According to r²SCAN, the tungsten molybdenum nitride WMo2N6 in P-1 has a density of 5.77 g/cm³, an energy above competing phases of 87 meV/atom, a cohesive energy of 5.69 eV/atom and a states at Fermi level of 0.09 per eV per atom. At the r²SCAN level, the barium iron arsenide BaFeAs2 in Imm2 shows a density of 5.81 g/cm³, an energy above competing phases of 30 meV/atom and a cohesive energy of 3.87 eV/atom. According to r2SCAN+U, the zinc nickel oxide ZnNi2O4 in I4_1/amd has a shear modulus of 69 GPa and a Young's modulus of 185 GPa. According to r²SCAN, intermetallic HfZrMn4 in R3m has an energy of formation of -0.14 eV/atom. At the PBEsol+DMFT at 600 K with a fixed double counting, paramagnetic level, intermetallic ScNb3Fe8 in P3m1 (double counting: fixed, bands: pbesol, kelvin: 600) shows a paramagnet's gap by DMFT of 0.0 eV, a mass enhancement by DMFT of 1.99, an electronic heat capacity coefficient γ by DMFT, per formula unit of 106.9 mJ/(mol K²), a paramagnet's largest lasting local moment along one axis by DMFT of 0.89 μB and a largest instantaneous local moment along one axis by DMFT of 2.03 μB. According to r²SCAN, the calcium titanium selenide CaTiSe2 in P2_1/m has an energy of formation of -1.73 eV/atom. At the r²SCAN level, the (111) face of barium tungsten oxide Ba3WO6 in Fm-3m (remark: perhaps lowered by a distortion) shows a surface energy of 0.51 J/m2. According to r2SCAN+U, the hafnium vanadium oxide HfVO3 in Pnma has a net moment of 0.00 μB/atom. At the r²SCAN level, the lithium magnesium iron telluride LiMg7Fe6Te14 in P-3 shows a bulk modulus of 53 GPa. At the HSE level, AsS3Sb in P2_1/c shows a computed band gap of 2.44 eV. In the lab, AsS3Sb (amorphous) shows an optical gap of 1.87 eV (film, 298 K, indirect allowed Tauc fit, after 532 nm laser illumination, optical transmission). At the r2SCAN+rVV10 level, intermetallic HfCo2Bi in P3 shows a volume of 17.2 Å³/atom. At the the Wannier-Mott model (on r2SCAN's masses and permittivity) level, the gallium selenide GaSe in Pbca (remark: by the Wannier-Mott model) shows a computed binding energy of the exciton that the optical gap counts of 0.02 eV. At the r²SCAN level, intermetallic Co2Pd3 in I4/mmm shows a largest atomic moment of 2.23 μB, a magnetisation of 0.89 T, a size of the spin polarisation at Fermi level of 64 % and a lead of parallel spins over the best other order of 29 meV per magnetic atom. At the r²SCAN level, the manganese cobalt germanide Mn4CoGe in Cmmm shows a volume of 13.6 Å³/atom. At the r2SCAN+rVV10 level, GaNbO5Sb in C2/c shows a net moment of 0.00 μB/atom. At the r²SCAN level, Be2GeLa2Si in P6_3mc shows a volume that the moments add of -0.59 % and a magnetic deformation of 0.11 %. According to HSE, In3GaO6 in Ia-3 has a computed band gap of 2.75 eV. According to r²SCAN, the lead nickel oxide Pb2Ni2O7 in Fd-3m has a density of 8.87 g/cm³, an energy above competing phases of 69 meV/atom, a cohesive energy of 4.11 eV/atom and a states at Fermi level of 0.19 per eV per atom. According to r²SCAN, the (10-1) face of beryllium nickel aluminum oxide Be4Ni3Al5O16 in P1 (remark: may be polar) has a surface energy of 1.97 J/m2. According to r²SCAN, the yttrium cobalt vanadium nitride Y2CoVN4 in P2_1/m has a density of 5.04 g/cm³, an energy above competing phases of 157 meV/atom and a cohesive energy of 5.77 eV/atom. At the r²SCAN level, the (113) face of niobium tungsten cobalt boride NbW2CoB3 in Cmcm shows a surface energy of 3.30 J/m2. According to r²SCAN, intermetallic Co2Pt in P-3m1 has a shear modulus of 107 GPa and a Young's modulus of 279 GPa. According to SCAN, Sr2LaTaO6 in P21 has a net moment of 0.00 μB/atom. At the G0W0 from r2SCAN (with r2SCAN's spin-orbit coupling added) level, the indium aluminum sulfide InAlS2 in P3m1 shows a computed least direct gap by G0W0 with spin-orbit coupling of 2.65 eV and a computed excess of the least direct gap over the band gap by G0W0 with spin-orbit coupling of 0.64 eV. According to r²SCAN, the (001) surface of CuV8O20 in P-1 has a work function of 5.25 eV. At the r2SCANh level, Ag2O3Te in P2_1/c shows an energy of formation of -0.64 eV/atom. According to r²SCAN, the zirconium platinum germanide Zr2PtGe in P2_1/m has an energy of formation of -1.02 eV/atom. According to r²SCAN, B6Co6CrMn4V in Amm2 has an energy of formation of -0.37 eV/atom. According to r2SCAN+rVV10, F8GeIr in Pca2_1 has a volume of 12.0 Å³/atom. According to r2SCAN+U, the zinc iron oxide Zn6Fe23O40 in Cm has an energy of formation of -1.67 eV/atom. At the r²SCAN level, La2MnIrN4 in P4/mmm shows a volume of 14.7 Å³/atom. According to GGA-PBEsol, the (011) face of cobalt palladium silicide CoPd5Si3 in Amm2 (spin-paired calculation) has a surface energy of 1.76 J/m2.